{"formula": "Mg6SeS5", "sg": "Pm, no. 6", "xc": "DFT-PBEsol", "computed energy band gap [eV]": 2.94}
{"formula": "Mg2CdZnSe4", "sg": "Cm, no. 8", "xc": "HISS", "computed energy band gap [eV]": 3.01}
{"formula": "YScGa", "sg": "Pnma", "xc": "DFT-PBEsol", "ΘD (elastic) [K]": 285.9}
{"formula": "monoclinic lanthanum phosphate", "case": "nitrogen-for-oxygen substitution (site 2 of 4), 1 in 16", "xc": "DFT-PBEsol", "net magnetic moment of the simulation cell (spin only) [μB]": 1, "highest spin magnetic moment among all atomic sites [μB]": 0.498}
{"formula": "NbMo4SSe9", "sg": "Cm", "case": "sheet, 1 layer", "xc": "DFT (LDA)", "mean density of states in a window of roughly ±0.2 eV centred on EF [states/eV per atom]": 0.451}
{"formula": "Ca2MgCu3As4", "sg": "C222, no. 21", "case": "cobalt-for-copper substitution (4-fold site), 1 in 9", "xc": "DFT-r2SCAN", "remark": "doubtful: the run may have ended in a false, metastable or unconverged electronic or spin state", "energy of substitution [eV]": 0.73}
{"formula": "Si2GeSn", "sg": "I212121", "case": "Pb substituting for Si (next to 2 Ge and 2 Si), 1 in 16", "xc": "DFT-r2SCAN", "unit-cell parameter a [Å]": 5.815, "unit-cell parameter b [Å]": 5.816, "cell length c [Å]": 11.66, "average distance from the dopant site to its 4 nearest neighbors [Å]": 2.657, "relative change in volume per atom [%]": 2.406}
{"formula": "O1-nickel dioxide", "case": "hafnium-for-nickel substitution, 1 in 9", "xc": "GW (G₀W₀@HSE06)", "computed width of the largest electronic gap close to EF [eV]": 2.725, "computed HOMO-LUMO energy gap ΔEHL [eV]": 2.725}
{"formula": "RuIr3", "sg": "P4/mmm, no. 123", "xc": "DFT-r2SCAN", "mean density of states in a window of roughly ±0.4 eV centred on EF [states/eV per atom]": 0.879}
{"formula": "Zn6InGa8", "sg": "R-3, no. 148", "case": "(0001) surface, 9.4 Å film", "xc": "PBEsol+D3", "mean density of states in a window of roughly ±0.2 eV centred on EF [states/eV per atom]": 0.394}
{"formula": "MgGaVS3Se", "sg": "Cm, no. 8", "xc": "MACE-MPA-0 (machine-learned potential)", "formation energy from the elements [eV atom⁻¹]": -0.79}
{"formula": "FeNi2O4", "sg": "Fd-3m, no. 227", "xc": "DFT-r2SCAN", "remark": "doubtful: two programs disagree under PBEsol", "mean density of states in a window of roughly ±0.4 eV centred on EF [states/eV per atom]": 0.460}